Simulation summary

Ca2Pd4GaSn3 in P-4m2, No. 115 by DFT (r2SCAN) → absorption of a small sphere in water (400 to 700 nm) 38 μm²/μm³, absorption of a small sphere in water (700 to 1350 nm) 4.3 μm²/μm³